NbCo3Al2 [P4/mmm] was studied in HSE06, where its bulk modulus K equals 214 GPa.
GaCa₂Sr [P4mm] was studied in r²SCAN, where its N(E) within ~0.2 eV of E_F equals 0.754 states/eV per atom, its average v_F equals 4.010 10⁵ m/s, its free-carrier plasma energy averaged over all directions equals 3.579 eV, its ab-plane unscreened plasma frequency equals 3.472 eV, its c-axis unscreened plasma energy equals 3.785 eV and its (ρλ)_avg over directions equals 19.23 10⁻¹⁶ Ω m².
zinc-blende BeSe [F-43m] was studied in LAK, where its volume equals 17.6 Å³/atom.
ScGe [Cmcm] (+1.5% shear strain between [001] and [100]) was studied in r²SCAN, where its ⟨d_NN⟩ equals 2.687 Å, its shortest bond length from Ge to its first coordination sphere equals 2.613 Å and its distance from Ge to its farthest first-shell neighbor equals 3.037 Å.
Within r²SCAN, Cu2HgSiSTeSe2 [Cm] is found to have an avg. distance from Se to its 4 NNs of 2.477 Å and an avg. distance from Te to its 4 NNs of 2.612 Å.
Within HSE06, RbLiSnCl6 [P312] (-1.6% biaxial strain in the (0001) plane) is found to have a volume of 30.2 Å³/atom.
Within vdW-DF, La2ScAg [P4mm] is found to have a N(E) within ~0.2 eV of E_F of 1.570 states/eV per atom and an average v_F of 2.484 10⁵ m/s.
Within HSE06, PbCd3Te4 [Cm] is found to have a mean distance between the Te site and its first-shell neighbors of 2.908 Å.
PdLaGe₂Si [I4mm] was studied in PBEsol, where its volume equals 19.1 Å³/atom.
AlIn₃PSb₃ [Amm2] was studied in HSE06, where its E_form equals -0.25 eV/atom.
CuPtRuTi [Pmmm] was studied in SCAN+rVV10, where its N(E) within ~0.2 eV of E_F equals 0.880 states/eV per atom and its average v_F equals 2.742 10⁵ m/s.
Nb₂TiCN₂ [Cm] was studied in r²SCAN, where its E_form equals -1.05 eV/atom.
Within HSE06, SeO₃ [P6₃22] is found to have a theoretical direct band gap of 0.326 eV.
Within HSE12, η-Ti₃N₂ [R3̄m] (at 20 GPa) is found to have a N(E) within ~0.2 eV of E_F of 0.205 states/eV per atom.
Within PET-OMat-S (machine-learned potential), AlZn₂Pd₃ [Cmmm] is found to have an E_form of -0.67 eV/atom.
Ru₂NbHfN₄ [P3m1] was studied in HSE06 (remark: doubtful: it includes the strain energy of another functional's geometry), where its E_form equals -0.37 eV/atom.